Simulation summary

SevenNet-0 (machine-learned potential) gives Al3 Fe1 Mn2 (space group P4/mmm) (+6.75% shear strain between [001] and [110]) a lowest optical phonon at the zone centre (negative if imaginary) of 122.3 cm⁻¹.
r2SCAN predicts that Ir1 Mg1 Mn1 Zr1 (space group F-43m) has a lowest optical phonon at the zone centre (negative if imaginary) of 109.3 cm⁻¹.